formula  space group  system  functional  remark  result
SnSiC2  P3m1  P3m1 order with 38% unlike pairs  PBEsol  -  electron effective mass m* 0.37 m0
GeC5  P3m1  -1.2% biaxial strain in the (0001) plane  PBEsol  -  m_h* (harmonic average over directions) 0.478 m0; E_strained − E_unstrained 5.171 meV/atom; mean in-plane stress σ_∥ (positive = tensile) -9.084 GPa
fluorite-type platinum dialuminide  Fm-3m  -  PBE  -  single-crystal elastic constant C44 41.35 GPa
Cs2ScTa2O8  P4/mmm  -  r2SCAN  doubtful: it includes the strain energy of another functional's geometry  formation energy from the elements -2.56 eV per atom